{"formula": "V_As+F near the interface of Al2O3 and In-terminated InAs(001)", "case": "InAs side, 2.0 Å from interface 1, i.e. the upper (001) face of InAs with cation termination meeting Al2O3", "xc": "r2SCAN", "remark": "one site in one model; shallow levels aren't counted; includes a wider rearrangement of the stack; its depth differs with its charge", "sole stable charge state within the InAs band gap [e]": 2}